Simulation summary

At the DFT (PBEsol) level, hexagonal Al₃CuNi₂Y₃ in P6̄2m shows a volume of 17.9 Å³ per atom.